At the r2SCAN+rVV10 level, a Cl atom (bonded to Al, and to 2 Hf of the surface; Cl-Al 2.39 Å, Cl-surface Hf 2.53 to 2.80 Å) of intact adsorbed AlCl3 on bare monoclinic HfO2(001) (coverage 0.95 per nm²) (remark: the surface is metastable, as it has a lower form; at best metastable, as a reacted form is lower) shows a Δz above the uppermost heavy atom of the adsorbate-free surface of 1.0 Å.